Computed values

1. Cs₄AuBr₃ (Cmmm), neutral cesium interstitial (Csᵢ), 32-atom cell, from the pure elements: HSE06 defect formation enthalpy ΔHf 1.5 eV
2. K₂AsPH₂ (P1): RPA@r²SCAN (remark: doubtful: it includes the strain energy of another functional's geometry) alloy formation enthalpy from the P1 parent compounds KPH and KAsH 4.085 meV/atom
3. In₆Al₂P₅As₃ (P1), substitutional tin on the phosphorus site (SnP) (site 3 of 5), 1 in 10: BEEF-vdW (remark: doubtful: it includes the strain energy of another functional's geometry) substitution energy E_sub 1.6 eV
4. NaAg₃S₂ (Fd-3m), substitutional copper on the silver site (CuAg), 1 in 12: r²SCAN calculated maximum bandgap in the neighbourhood of the Fermi energy 1.400 eV, calculated HOMO-LUMO gap 1.400 eV